Calculated properties

- InGa5Sb6 (space group Pmm2): DFT-r2SCAN formation energy -0.22 eV per atom